substitutional Si at the C site near the interface between SiO₂ and the polar faces of 4H-SiC, interface 1: SiO₂ on Si-face 4H-SiC(0001), depth in SiC: 1.1 Å, nearest neighbors of site: 4 Si / HSE06 (remark: one site in one model) / net magnetic moment (spin only) in charge state +1 1 Bohr magnetons / shortest interatomic distance from the Si atom to a bonded neighbor, Si, charge state +1 2.195 Å / IAO partial charge on Si (charge state +1) -0.15 e / largest Hirshfeld atomic magnetic moment, on Si, in charge state +1 0.26 Bohr magnetons
gas-phase oxidative addition Ir(MeCp) + SiH2Cl2 → IrH(SiHCl2)(MeCp) / PBE0-D3(BJ)//ωB97X-D3(BJ) (remark: the same calculation in ωB97M-V missed its lab check on transition metals' reaction enthalpies; strong spin-orbit coupling is left out) / enthalpy of reaction at 298 K -362.9 kJ mol⁻¹
gaseous GaCl2(OAc) / PBE0-D3(BJ) / d(Ga-Cl), centre to ligand 2.111 Å / shortest Ga-O bond length (center to ligand) 1.968 Å / largest Ga-O separation between central Ga and a ligand O 1.972 Å / IAO net atomic charge on the central gallium atom 0.99 e / QTAIM charge on the central Ga 1.76 e
amorphous indium gallium oxide with an atomic In:Ga ratio of 3:1, In atom (bonded to 5 O; 3.47 Å from the defect) at interstitial H (charge -1; as H on metal; nearest metals Ga at 1.5 Å, Ga at 3.0 Å, In at 3.0 Å, Ga at 3.1 Å and Ga at 3.2 Å) / r2SCAN (remark: such values missed their lab check, which had only other elements; a learned potential made the glass; usually not the lowest form at this charge) / ¹¹⁵In NQCC (C_Q) -78 MHz / EFG asymmetry parameter η 0.72
hydrogen-terminated Si(110) surface, reaction SiCl4(g) + H* → SiCl3* + HCl(g) (exchange with a surface group; the two bonds swap partners) at a surface Si atom, 1.25 nm² slab cell / transition-state theory on ωB97M-V//r²SCAN+rVV10 (remark: not checked against measurements; another reaction may be faster) / decadic logarithm of the rate per available site in 1/s, from the gas phase over the barrier, at 1 Torr and 400 °C -18.1 / decadic logarithm of the rate per available site in 1/s, from the gas phase over the barrier, at 1 Torr and 600 °C -13.3 / decadic logarithm of the rate per available site in 1/s, from the gas phase over the barrier, at 1 Torr and 800 °C -10.3 / decadic logarithm of the rate per available site in 1/s, from the gas phase over the barrier, at 1 Torr and 1000 °C -8.2 / log10 of the surface reaction rate constant in s⁻¹, starting from the adsorbed state, at 400 °C -9.7 / log10 of the surface reaction rate constant in s⁻¹, starting from the adsorbed state, at 600 °C -4.5
single Ir adatom on Cu(110) with both in-plane lattice constants reduced by 1.5% / transition-state theory on r²SCAN+rVV10 (remark: not checked against measurements; a lower route may have been missed; the adatom is metastable, as it's lower once it enters or rearranges the surface) / hopping rate per path in the second easiest direction at 25 °C 1.2e-28 s⁻¹ / hopping rate per path in the second easiest direction at 100 °C 1.7e-20 s⁻¹ / hopping rate per path in the second easiest direction at 250 °C 3.2e-11 s⁻¹ / hopping rate per path in the second easiest direction at 400 °C 4.6e-06 s⁻¹
indium gallium zinc oxide InGaZnO₄ in P2/m, Al_Zn-V_O complex, with an ordered cation distribution, O site with local environment 3 In + 1 Zn, mean neighbour distance 2.12 Å, net spin moment 1 μB when the charge is +2 and 0 μB when it is +1, in a metastable geometry when it is +1 / HSE06 + one-dimensional multiphonon theory (remark: one charge is never the lowest (negative U); the pair isn't bound at some charges; near or past the s-wave limit, so it only shows fast capture; such values missed their lab check badly, and real capture can be far faster) / direct multiphonon electron capture cross-section at 300 K, charge state +2 6.5e-12 cm² / direct multiphonon electron capture cross-section at 150 K, charge state +2 1.5e-11 cm² / direct multiphonon electron capture cross-section at 450 K, charge state +2 3.9e-12 cm² / C_n (300 K, direct multiphonon capture, defect charge q = +2 before capture) 0.00015 cm³/s / apparent activation energy for thermally activated electron capture, from σ_n(T) near 300 K, capture at charge +2 -0.03 eV
NiO(CH₂CHCH₂)(a) → Ni(CH₂CHCH₂)(a) + O(a) on the Ni(111) facet / RPBE//rev-vdW-DF2 (remark: this method puts whole depositions too far uphill) / energy change of the surface reaction, each species adsorbed on its own -0.28 eV